DFT results

a Si vacancy near the interface of SiO2 on Si(001) under 1.5% biaxial tension, 7.6 Å into the Si from interface 1, at a site bonded to 4 Si
functional: HSE06
remark: one site in one model; this method missed its lab check
vertical trap level ET − EV(Si) for charge 0 → -1: 0.84 eV
energy gained by relaxing the defect in charge state -1 from the geometry of charge state 0: 0.28 eV
vertical trap level ET − EV(Si) for charge -1 → 0: 0.34 eV
energy gained by relaxing the defect in charge state 0 from the geometry of charge state -1: 0.21 eV
configuration-coordinate difference ΔQ between the 0 and -1 charge states: 5.3 amu^½ Å